Within r2SCAN+rVV10 + spin-orbit coupling, freestanding 2H-MoS2 (monolayer, 4% biaxial tensile strain) with one adsorbed Cl atom (remark: such values missed their lab check) is found to have a (0/1+) defect level above the top of the valence band of 0.12 eV, a (0/1+) defect level below the bottom of the conduction band of 0.75 eV, an ε(+1/0) − E_vac of -5.78 eV, a (1−/0) defect level above the top of the valence band of 0.87 eV, a (1−/0) defect level below the bottom of the conduction band of 0.01 eV and an ε(0/-1) − E_vac of -5.03 eV.
Substitutional Pd on the Zr site (PdZr) in m-zirconium oxide (total spin moment of 2 μB in the +2 charge state and 1 μB in the +1 charge state, with a metastable structure in the +1 charge state) was studied in DD-r2SCAN (remark: the same atoms are lower as another defect; the host itself traps this carrier about as well), where its (1+/2+) defect level above the top of the valence band equals 0.84 eV and its (1+/2+) defect level below the bottom of the conduction band equals 5.17 eV.
Within DD-PBE0 on r2SCAN geometries, an extra Zn atom in amorphous Na2Si2O5 (mean over cells' lowest sites) (remark: not checked against measurements; a learned potential made the glass) is found to have a (0/2+) defect level above the top of the valence band of 5.36 eV.
Within HISS, B on Si's site next to interstitial Cu in alpha-quartz SiO2 (space group P3221) (net spin 1 μB at charge -1 and 0 μB at charge -2, in a metastable form at charge -1) (remark: it has rearranged away from the named sites; one charge is never the lowest (negative U); this method missed its lab check) is found to have a (2−/1−) defect level above the top of the valence band of 5.48 eV and a (2−/1−) defect level below the bottom of the conduction band of 3.49 eV.
Within DD-RSH-CAM, P on In's site in InAl3As4 (space group P-43m) (an ordered alloy) is found to have a (1+/2+) defect level above the top of the valence band of 0.92 eV, a (1+/2+) defect level below the bottom of the conduction band of 1.33 eV, a (0/1+) defect level above the top of the valence band of 1.29 eV, a (0/1+) defect level below the bottom of the conduction band of 0.96 eV, a (1−/0) defect level above the top of the valence band of 1.91 eV and a (1−/0) defect level below the bottom of the conduction band of 0.35 eV.
Within DFT (r2SCAN), substitutional F on the O site (FO) in wurtzite beryllia (total magnetization (μB): 1 for q = 0, 0 for q = -1) (remark: one charge is never the lowest (negative U); this method missed its lab check) is found to have a (1−/0) defect level above the top of the valence band of 6.70 eV and a (1−/0) defect level below the bottom of the conduction band of 1.86 eV.
An As–vacancy defect pair (AsGa–VGa) in zinc-blende gallium(III) arsenide (total magnetization (μB): 2 for q = +1, 1 for q = 0) was studied in HISS (remark: the same atoms are lower as another defect; the spin is unsure; this method missed its lab check), where its (0/1+) defect level above the top of the valence band equals 0.25 eV and its (0/1+) defect level below the bottom of the conduction band equals 1.47 eV.
Within hybrid DFT (HSE06), substitutional Au on the Ti site (AuTi) in cubic strontium titanium oxide (space group Pm-3m) (remark: spin-orbit coupling matters here, and is left out; less sure for a partly filled d or f shell; the host's gap is unsure) is found to have a (1−/1+) defect level above the top of the valence band of 1.81 eV, a (1−/1+) defect level below the bottom of the conduction band of 1.52 eV, a (3−/1−) defect level above the top of the valence band of 2.37 eV and a (3−/1−) defect level below the bottom of the conduction band of 0.96 eV.
Within hybrid DFT (HSE06), In on Si's site next to Zn on Si's site in diamond cubic Si (space group Fd-3m) (in its lowest form at each charge) is found to have a (1−/0) defect level above the top of the valence band of 0.25 eV, a ∂(ε(0/-1) − E_VBM)/∂P of -2 meV/GPa and a ∂(E_CBM − ε(0/-1))/∂P of -16 meV/GPa.
Within hybrid DFT (HSE06), Zn on W's site in WO3 (space group P21/c) (remark: the host's gap is unsure) is found to have a (0/1+) defect level above the top of the valence band of 1.51 eV, a (0/1+) defect level below the bottom of the conduction band of 1.66 eV, a (1−/0) defect level above the top of the valence band of 1.77 eV and a (1−/0) defect level below the bottom of the conduction band of 1.39 eV.
Within DFT (r2SCAN), substitutional Re (ReGe) in α-germanium (charge-state-specific ground-state geometry) (remark: one charge would lose its carrier to a band) is found to have a (1−/0) defect level above the top of the valence band of -0.05 eV, a ∂(ε(0/-1) − E_VBM)/∂P of -5 meV/GPa and a ∂(E_CBM − ε(0/-1))/∂P of 51 meV/GPa.
Within HSEsol, an Al–H defect pair (Al_Si–H_i) in zircon-type ZrSiO4 (charge-state-specific ground-state geometry) (remark: the pair may not be bound; not checked against measurements) is found to have a (2−/0) defect level above the top of the valence band of 5.29 eV, a ∂(ε(0/-2) − E_VBM)/∂P of 10 meV/GPa and a ∂(E_CBM − ε(0/-2))/∂P of 15 meV/GPa.